DFT results

ordered Ba0.5Sr0.5PbO2 in Cmmm, no. 65 by HSE06 → volume 18.3 Å³ per atom
La2Sc2Sn2N in I4/mmm by HSE06 (remark: without LO-TO splitting) → top optical phonon 358 cm⁻¹
NiPdAu2Sn8 intermetallic in I4/mmm, no. 139 by HSE06 → calculated band gap 0.00 eV
RuAgZnSn intermetallic in F-43m, no. 216 by MACE-MPA-0 (machine-learned potential) (remark: without LO-TO splitting) → top optical phonon 159 cm⁻¹